- AuAg12Sn3 in Amm2, orthorhombic: HSE06 D(E) averaged from about 0.4 eV below to about 0.4 eV above EF 0.249 states/eV per atom
- Nb2WMoC4 in P3m1, trigonal, (11-20) surface plane, 7.4 Å film: r2SCAN+SOC D(E) averaged from about 0.2 eV below to about 0.2 eV above EF 0.519 states/eV per atom